According to MACE-MPA-0 (machine-learned potential), Ba$_{2}$SrAg$_{12}$ [Fmmm] has a shear modulus (Hill average) of 7.66 GPa, a Young's modulus (Hill average) of 21.63 GPa, a highest zone-centre vibration of the computed cell of 162.7 cm⁻¹, an energy of mixing from SrAg4 and BaAg4 in the I4/mmm structure of 3.576 meV/atom, a Poisson's ratio (Hill average) of 0.411 and a longitudinal speed of sound in a polycrystal of 2.655 km/s.

At the PET-OMat-S (machine-learned potential) level, Mn2Fe4CoPd5 [Pmm2] (remark: not the ground state) shows a shear modulus (Hill average) of 37.04 GPa, a Young's modulus (Hill average) of 100.8 GPa, a highest zone-centre vibration of the computed cell of 240.7 cm⁻¹, a Poisson's ratio (Hill average) of 0.361, a longitudinal speed of sound in a polycrystal of 4.289 km/s and a transverse speed of sound in a polycrystal of 2.000 km/s.

At the MACE-MPA-0 (machine-learned potential) level, Mn$_{2}$Rh$_{3}$Ge [P-3m1] shows a shear modulus (Hill average) of 65.81 GPa, a Young's modulus (Hill average) of 178.5 GPa, an elastic constant C11 of 314.8 GPa, an elastic constant C12 of 167.5 GPa, an elastic constant C13 of 140.4 GPa and an elastic constant C33 of 337.3 GPa.

At the MACE-MPA-0 (machine-learned potential) level, CaMgAuAl [C2/m] shows a shear modulus (Hill average) of 27.90 GPa, a Young's modulus (Hill average) of 70.99 GPa, a Poisson's ratio (Hill average) of 0.272, a longitudinal speed of sound in a polycrystal of 4.063 km/s, a transverse speed of sound in a polycrystal of 2.273 km/s and an elastic Debye temperature of 268.1 K.

At the PET-MAD-S 1.6 (machine-learned potential) level, Ta$_{4}$CN$_{3}$ [P-6m2] shows a shear modulus (Hill average) of 207.7 GPa, a Young's modulus (Hill average) of 497.4 GPa, an elastic constant C11 of 550.1 GPa, an elastic constant C12 of 128.7 GPa, an elastic constant C13 of 101.5 GPa and an elastic constant C33 of 713.3 GPa.

At the PET-OMat-S (machine-learned potential) level, HfNbCoGe$_{2}$ [C2/m] shows a shear modulus (Hill average) of 69.31 GPa, a Young's modulus (Hill average) of 182.3 GPa, a highest zone-centre vibration of the computed cell of 322.8 cm⁻¹, a Poisson's ratio (Hill average) of 0.315, a longitudinal speed of sound in a polycrystal of 5.097 km/s and a transverse speed of sound in a polycrystal of 2.647 km/s.

According to MACE-MPA-0 (machine-learned potential), La$_{3}$In$_{2}$ [Immm] has a shear modulus (Hill average) of 18.78 GPa, a Young's modulus (Hill average) of 48.39 GPa, a Poisson's ratio (Hill average) of 0.288, a longitudinal speed of sound in a polycrystal of 3.086 km/s, a transverse speed of sound in a polycrystal of 1.683 km/s and an elastic Debye temperature of 175.3 K.

According to PET-OMAD-S (machine-learned potential), AgAuCuSn [P2$_{1}$/m] has a shear modulus (Hill average) of 18.15 GPa, a Young's modulus (Hill average) of 51.34 GPa, a Poisson's ratio (Hill average) of 0.415, a longitudinal speed of sound in a polycrystal of 3.237 km/s, a transverse speed of sound in a polycrystal of 1.236 km/s and an elastic Debye temperature of 162.3 K.